Formula	Symmetry	Case	Method	Remark	Result
monoclinic WTi4	C2/m	-	PBEsol	-	density of states within about 0.2 eV of the Fermi energy 1.421 states/eV per atom; G_VRH 50.06 GPa; E_Hill 133.7 GPa; Poisson's ratio from the Hill-averaged bulk and shear moduli 0.335; aggregate compressional wave velocity V_P 5.128 km/s; polycrystalline shear wave velocity 2.553 km/s
tetragonal GaGe	P4/nmm	at the lattice parameters of SnGe	TM	doubtful: the cell isn't fully relaxed	density of states within about 0.2 eV of the Fermi energy 0.491 states/eV per atom; average v_F 8.299 10⁵ m/s
VIr2Zn	P4/mmm	+1% biaxial strain in the (001) plane	HSE06	-	density of states within about 0.2 eV of the Fermi energy 0.457 states/eV per atom; average v_F 6.039 10⁵ m/s; elastic strain energy 2.732 meV/atom; average in-plane stress (σ_xx + σ_yy)/2 (tensile > 0) 3.478 GPa
tetragonal HfNb3Zn4	I4/mmm	-	LDA	-	density of states within about 0.2 eV of the Fermi energy 0.594 states/eV per atom
tetragonal TiRhZn	P4mm	-	LDA	-	density of states within about 0.2 eV of the Fermi energy 0.595 states/eV per atom
trigonal RbLiCdF6	P312	-	PBEsol	-	density of states within about 0.2 eV of the Fermi energy 1.106 states/eV per atom; G_VRH 8.21 GPa; E_Hill 22.18 GPa; stiffness matrix element C11 37.64 GPa; stiffness matrix element C12 24.61 GPa; stiffness matrix element C13 16.63 GPa
SrPtGa2Si	I4mm	-	HSE06	-	density of states within about 0.2 eV of the Fermi energy 0.337 states/eV per atom
hexagonal Sb2Te	-	uniaxial strain ∥ [1-100]: +1.6%	vdW-DF	-	density of states within about 0.2 eV of the Fermi energy 0.068 states/eV per atom; elastic strain energy 1.394 meV/atom; applied uniaxial stress (σ > 0 for tension) 0.637 GPa
trigonal InGa2N2As	P3m1	pressure: 15 GPa	OFR2	-	density of states within about 0.2 eV of the Fermi energy 0.076 states/eV per atom
CuAl5	C2/m	-	HSE12s	-	density of states within about 0.2 eV of the Fermi energy 0.366 states/eV per atom
orthorhombic ordered W0.5Mo0.5Rh	Cmmm	-	r²SCAN	-	density of states within about 0.2 eV of the Fermi energy 0.520 states/eV per atom; Drude ħω_p (rms average over x, y and z) 7.178 eV; ρ_0λ averaged over transport directions 7.699 10⁻¹⁶ Ω m²
rhombohedral ordered CaGa0.5Al0.5	R3m	at the lattice parameters of Ba2GaAl	rVV10+SOC	-	density of states within about 0.2 eV of the Fermi energy 0.491 states/eV per atom
orthorhombic Au2GeSSe2	Imm2	-	HSEsol	-	density of states within about 0.2 eV of the Fermi energy 0.137 states/eV per atom
Ge2Si2C	R3m	+2.4% biaxial strain in the (0001) plane	r²SCAN	-	density of states within about 0.2 eV of the Fermi energy 0.095 states/eV per atom; elastic strain energy 12.65 meV/atom; average in-plane stress (σ_xx + σ_yy)/2 (tensile > 0) 4.694 GPa
monoclinic ZrIr2SSe5	Cm	-	TM	-	density of states within about 0.2 eV of the Fermi energy 0.480 states/eV per atom
cubic MoGe	Pm-3m	at the lattice parameters of MoSi	HSE06	-	density of states within about 0.2 eV of the Fermi energy 0.901 states/eV per atom